With r²SCAN+rVV10, we obtain for H2O adsorbed on GaN(0001), with three F for every four top Ga atoms (coverage 0.95 per nm², intact) (remark: the slab has an unscreened polarization field; a bond of the surface opens) a shortest bond from adsorbate O to surface Ga of 1.93 angstrom, an O-H(ads)···F hydrogen bond length (shortest, H···F) of 1.72 angstrom and a largest O-H bond length change upon adsorption of 0.029 angstrom.

Calculations on O$_2$/fluorinated β-Ga$_2$O$_3$(010) (F_t 2.9 nm⁻², F_br 8.7 nm⁻²) (coverage 0.73 per nm², intact) with r²SCAN+rVV10 (remark: the surface is metastable, as it has a lower form) yield a shortest bond from adsorbate O to surface Ga of 2.53 angstrom and a largest change in oxygen-oxygen bond length on adsorption of -0.001 angstrom.